Calculated properties

DFT-r2SCAN predicts that YNiGa3 in Pnma, orthorhombic has a nearest neighbours (Ni–Ga) of 2.35 Å and a nearest neighbours (Y–Ga) of 2.95 Å.